Computed values

Heusler Au₂InLa (space group Fm-3m) | r2SCAN meta-GGA | magnetic moment: 0.00 μ_B/atom